Simulation summary

r²SCAN+rVV10 gives the reaction Al(iBu)3 → Al(iBu)2* + iBu* (Al(iBu)3 = triisobutylaluminium) on bare Cu(111) (1.48 nm² cell) an Al–C separation at the saddle point for the bond that breaks of 3.03 Å and a lower bound on the magnitude of the imaginary vibrational frequency at the transition state of 84 cm^-1.